{"compound": "trigonal V2Mg4O9", "space_group": "P-3c1, #165", "method": "r²SCAN shifted to the HSE06 gap", "long-wavelength index of refraction": 2.18, "electronic contribution to the dielectric constant": 4.74, "refractive index n (λ = 589 nm)": 2.28, "long-wavelength refractive-index anisotropy": 0.073, "birefringence at a wavelength of 589 nm": 0.085, "Abbe value": 15}
{"compound": "calomel (HgCl)", "method": "r²SCAN+rVV10 shifted to the HSE06 gap", "long-wavelength index of refraction": 2.23, "electronic contribution to the dielectric constant": 4.97, "refractive index n (λ = 589 nm)": 2.34, "long-wavelength refractive-index anisotropy": 0.518, "birefringence at a wavelength of 589 nm": 0.636, "Abbe value": 14, "lab value": "refractive index 2.66 (tetragonal, at 589 nm, higher of two listed values), size of the birefringence 0.64 (at 589 nm)"}
{"compound": "orthorhombic Tl4RbI5", "space_group": "Immm, #71", "method": "r²SCAN shifted to the HSE06 gap+SOC", "long-wavelength index of refraction": 2.30, "electronic contribution to the dielectric constant": 5.27, "refractive index n (λ = 589 nm)": 2.52, "long-wavelength refractive-index anisotropy": 0.021, "birefringence at a wavelength of 589 nm": 0.047, "lowest photon energy with direct absorption coefficient α_dir ≥ 1 μm⁻¹ [eV]": 2.57}
{"compound": "monoclinic Sr3B2S6", "space_group": "C2/m, #12", "method": "r²SCAN shifted to the HSE06 gap", "long-wavelength index of refraction": 2.12, "electronic contribution to the dielectric constant": 4.51, "refractive index n (λ = 589 nm)": 2.22, "long-wavelength refractive-index anisotropy": 0.242, "birefringence at a wavelength of 589 nm": 0.296, "Abbe value": 16}
{"compound": "trigonal Nb3SBr3Cl4", "space_group": "P3m1, #156", "method": "r²SCAN+rVV10 shifted to the HSE06 gap", "long-wavelength index of refraction": 2.60, "electronic contribution to the dielectric constant": 6.76, "refractive index n (λ = 589 nm)": 2.73, "long-wavelength refractive-index anisotropy": 0.326, "birefringence at a wavelength of 589 nm": 0.914, "lowest photon energy with direct absorption coefficient α_dir ≥ 1 μm⁻¹ [eV]": 1.62}
{"compound": "trigonal In2Bi4S9", "space_group": "P-3c1, #165", "method": "r²SCAN+rVV10 shifted to the HSE06 gap", "long-wavelength index of refraction": 3.21, "electronic contribution to the dielectric constant": 10.3, "refractive index n (λ = 589 nm)": 3.95, "long-wavelength refractive-index anisotropy": 0.062, "birefringence at a wavelength of 589 nm": 0.010, "lowest photon energy with direct absorption coefficient α_dir ≥ 1 μm⁻¹ [eV]": 2.04}
{"compound": "hexagonal PuO4C", "space_group": "P6_3/mmc, #194", "method": "r²SCAN shifted to the HSE06 gap", "long-wavelength index of refraction": 1.80, "electronic contribution to the dielectric constant": 3.25, "refractive index n (λ = 589 nm)": 1.84, "long-wavelength refractive-index anisotropy": 0.216, "birefringence at a wavelength of 589 nm": 0.243, "Abbe value": 33}
{"compound": "rhombohedral ZrCeBa3S6", "space_group": "R-3c, #167", "method": "r²SCAN+rVV10 shifted to the HSE06 gap", "long-wavelength index of refraction": 3.22, "electronic contribution to the dielectric constant": 10.4, "refractive index n (λ = 589 nm)": 2.07, "long-wavelength refractive-index anisotropy": 1.608, "birefringence at a wavelength of 589 nm": 0.777, "lowest photon energy with direct absorption coefficient α_dir ≥ 1 μm⁻¹ [eV]": 0.83}
{"compound": "monoclinic RhPbNa2F8", "space_group": "P2/m, #10", "method": "r²SCAN shifted to the HSE06 gap", "long-wavelength index of refraction": 1.67, "electronic contribution to the dielectric constant": 2.80, "refractive index n (λ = 589 nm)": 1.54, "long-wavelength refractive-index anisotropy": 0.064, "birefringence at a wavelength of 589 nm": 0.120, "lowest photon energy with direct absorption coefficient α_dir ≥ 1 μm⁻¹ [eV]": 1.65}
{"compound": "orthorhombic MnSr2As2", "space_group": "Ibam, #72", "method": "r²SCAN+rVV10 shifted to the HSE06 gap", "long-wavelength index of refraction": 2.90, "electronic contribution to the dielectric constant": 8.42, "refractive index n (λ = 589 nm)": 3.83, "long-wavelength refractive-index anisotropy": 0.157, "birefringence at a wavelength of 589 nm": 0.341, "lowest photon energy with direct absorption coefficient α_dir ≥ 1 μm⁻¹ [eV]": 1.88}
{"compound": "clinopyroxene FeCaGe2O6", "method": "r²SCAN+U shifted to the HSE06 gap", "long-wavelength index of refraction": 1.86, "electronic contribution to the dielectric constant": 3.45, "refractive index n (λ = 589 nm)": 1.90, "long-wavelength refractive-index anisotropy": 0.056, "birefringence at a wavelength of 589 nm": 0.066, "lowest photon energy with direct absorption coefficient α_dir ≥ 1 μm⁻¹ [eV]": 3.69}
{"compound": "monoclinic Li3FrS2", "space_group": "C2/m, #12", "method": "r²SCAN shifted to the HSE06 gap", "long-wavelength index of refraction": 1.95, "electronic contribution to the dielectric constant": 3.81, "refractive index n (λ = 589 nm)": 2.02, "long-wavelength refractive-index anisotropy": 0.031, "birefringence at a wavelength of 589 nm": 0.041, "Abbe value": 20}
{"compound": "rhombohedral OsBi2NaO6", "space_group": "R3, #146", "method": "r²SCAN shifted to the HSE06 gap", "long-wavelength index of refraction": 2.53, "electronic contribution to the dielectric constant": 6.39, "refractive index n (λ = 589 nm)": 2.92, "long-wavelength refractive-index anisotropy": 0.152, "birefringence at a wavelength of 589 nm": 0.352, "lowest photon energy with direct absorption coefficient α_dir ≥ 1 μm⁻¹ [eV]": 2.24}
{"compound": "LaCu4In", "space_group": "F-43m", "method": "r²SCAN shifted to the HSE06 gap", "long-wavelength index of refraction": 6.53, "electronic contribution to the dielectric constant": 42.7, "refractive index n (λ = 589 nm)": 3.64, "lowest photon energy with direct absorption coefficient α_dir ≥ 1 μm⁻¹ [eV]": 0.65, "calculated absorption onset relative to the band gap [eV]": 0.32, "lowest photon energy with direct absorption coefficient α_dir ≥ 10 μm⁻¹ [eV]": 0.88}
{"compound": "trigonal HgRb3Ge2Br9", "space_group": "P-3m1, #164", "method": "r²SCAN+rVV10 shifted to the HSE06 gap", "long-wavelength index of refraction": 2.59, "electronic contribution to the dielectric constant": 6.72, "refractive index n (λ = 589 nm)": 1.60, "long-wavelength refractive-index anisotropy": 0.063, "birefringence at a wavelength of 589 nm": 0.187, "lowest photon energy with direct absorption coefficient α_dir ≥ 1 μm⁻¹ [eV]": 1.35}
{"compound": "rhombohedral WTl3O3F3", "space_group": "R3, #146", "method": "r²SCAN shifted to the HSE06 gap", "long-wavelength index of refraction": 2.02, "electronic contribution to the dielectric constant": 4.10, "refractive index n (λ = 589 nm)": 2.09, "long-wavelength refractive-index anisotropy": 0.097, "birefringence at a wavelength of 589 nm": 0.109, "Abbe value": 22}
{"compound": "monoclinic V2HfO6", "space_group": "C2/m, #12", "method": "r²SCAN+U shifted to the HSE06 gap", "long-wavelength index of refraction": 2.03, "electronic contribution to the dielectric constant": 4.13, "refractive index n (λ = 589 nm)": 2.10, "long-wavelength refractive-index anisotropy": 0.150, "birefringence at a wavelength of 589 nm": 0.164, "Abbe value": 18}
{"compound": "tetragonal VSnCrO6", "space_group": "P4_2nm, #102", "method": "r²SCAN+U shifted to the HSE06 gap", "long-wavelength index of refraction": 2.60, "electronic contribution to the dielectric constant": 6.73, "refractive index n (λ = 589 nm)": 2.96, "long-wavelength refractive-index anisotropy": 0.125, "birefringence at a wavelength of 589 nm": 0.258, "lowest photon energy with direct absorption coefficient α_dir ≥ 1 μm⁻¹ [eV]": 1.96}
{"compound": "hexagonal Nb4H3S8", "space_group": "P-6m2, #187", "method": "r²SCAN+rVV10 shifted to the HSE06 gap", "long-wavelength index of refraction": 3.45, "electronic contribution to the dielectric constant": 11.9, "refractive index n (λ = 589 nm)": 3.27, "long-wavelength refractive-index anisotropy": 0.876, "birefringence at a wavelength of 589 nm": 0.610, "lowest photon energy with direct absorption coefficient α_dir ≥ 1 μm⁻¹ [eV]": 0.74}
{"compound": "Zn2MnV3O8", "space_group": "C2/m", "method": "r²SCAN+U shifted to the HSE06 gap", "long-wavelength index of refraction": 2.23, "electronic contribution to the dielectric constant": 4.97, "refractive index n (λ = 589 nm)": 2.62, "long-wavelength refractive-index anisotropy": 0.200, "birefringence at a wavelength of 589 nm": 0.631, "lowest photon energy with direct absorption coefficient α_dir ≥ 1 μm⁻¹ [eV]": 2.00}
{"compound": "rhombohedral Re2Cs2S5", "space_group": "R-3c, #167", "method": "r²SCAN+rVV10 shifted to the HSE06 gap", "long-wavelength index of refraction": 2.48, "electronic contribution to the dielectric constant": 6.13, "refractive index n (λ = 589 nm)": 2.71, "long-wavelength refractive-index anisotropy": 0.031, "birefringence at a wavelength of 589 nm": 0.079, "lowest photon energy with direct absorption coefficient α_dir ≥ 1 μm⁻¹ [eV]": 1.90}
{"compound": "triclinic C14H24F4N4Ti", "space_group": "P-1, #2", "method": "r²SCAN+rVV10 shifted to the HSE06 gap", "long-wavelength index of refraction": 1.69, "electronic contribution to the dielectric constant": 2.87, "refractive index n (λ = 589 nm)": 1.73, "long-wavelength refractive-index anisotropy": 0.195, "birefringence at a wavelength of 589 nm": 0.237, "Abbe value": 23}
{"compound": "orthorhombic BeK2Po2", "space_group": "Ibam, #72", "method": "r²SCAN shifted to the HSE06 gap+SOC", "long-wavelength index of refraction": 2.39, "electronic contribution to the dielectric constant": 5.73, "refractive index n (λ = 589 nm)": 2.72, "long-wavelength refractive-index anisotropy": 0.159, "birefringence at a wavelength of 589 nm": 0.207, "lowest photon energy with direct absorption coefficient α_dir ≥ 1 μm⁻¹ [eV]": 1.89}
{"compound": "BaMgCr2O8", "space_group": "P-3m1", "method": "r²SCAN shifted to the HSE06 gap", "long-wavelength index of refraction": 1.96, "electronic contribution to the dielectric constant": 3.85, "refractive index n (λ = 589 nm)": 2.03, "long-wavelength refractive-index anisotropy": 0.022, "birefringence at a wavelength of 589 nm": 0.032, "Abbe value": 18}